Simulation summary

r2SCAN+rVV10 with HSE06 band edges gives the As vacancy (V_As) in In4AsP3 (space group Amm2) (remark: further charges may be stable) a zero-phonon energy for hole capture at a centre of charge -1 of 0.68 eV, a lattice relaxation energy for hole capture by the -1 charge state of 0.24 eV, a mean phonon energy E_ph for capture of a hole by the -1 charge state of 16 meV, a lower limit of the Huang-Rhys parameter for hole capture at q = -1 of 15.4, a crossing-point barrier for nonradiative multiphonon hole capture by the center in charge state -1 of 0.20 eV and a PL band maximum ħω_max for radiative capture of a VBM hole in charge state -1 of 0.44 eV. r2SCAN gives NaAlGe(100) (space group P4/nmm) (terminated by half a plane of NaAlGe over NaAlGe) an E_surf of 0.65 J/m².